Computed values

r2SCAN run on α-MnO2 finished: max. AM spin splitting = 0.37 eV, average AM spin splitting = 0.064 eV
r2SCAN run on CsCl-type RbCl finished: theoretical density = 3.30 g cm⁻³, ΔE vs. competing phases = 21 meV/atom, cohesion energy = 3.23 eV atom⁻¹ [experiment: RbCl (Fm-3m): cohesive energy 152.9 kcal/mol (298 K); RbCl (NaCl type, Fm-3m): density 2.76 g/cm³]
HSE06+D3 run on CsAuO in I4/mmm finished: calculated smallest direct gap = 2.42 eV, theoretical density = 7.49 g cm⁻³, ΔE vs. competing phases = -27 meV/atom [experiment: CsAuO (tetragonal, KAgO type, I-4): density 7.21 g/cm³ (X-ray)]
r2SCAN run on LuAlSi in Cmcm finished: volume per atom = 18 Å3/atom
the RPA on formation and cohesion (on PBEsol's orbitals) run on RhSi in P2_1/c finished: energy of formation from the elements within the RPA = -0.77 eV atom⁻¹, RPA atomization energy per atom = 5.65 eV atom⁻¹ [experiment: RhSi (P213): formation enthalpy -122.17 kJ/mol, or -0.63312 eV/atom]
r2SCAN+rVV10 run on Ba3SrB8O16 in P2 finished: magnetization M = 0.0 μ_B/atom
r2SCAN run on Li3ZnH5 in I4/mcm finished: volume per atom = 9 Å3/atom
r2SCAN run on U2Si in P6/mmm finished: G-modulus = 37 GPa, elastic modulus = 102 GPa
r2SCAN+rVV10 run on LaRhSi in P4/nmm finished: volume per atom = 21 Å3/atom
r2SCAN+U run on K2MnO3 in C2/c finished: highest magnetic moment on any atom = 2.63 μ_B, magnetization = 0.00 T, E(lowest non-FM order) − E(FM) = -63 meV per magnetic atom
r2SCAN run on Co4NiPt in P-6 finished: magnetization M = 1.4 μ_B/atom
r2SCAN+rVV10 run on K4Ca2Sb2Te in I4/mmm finished: volume per atom = 41 Å3/atom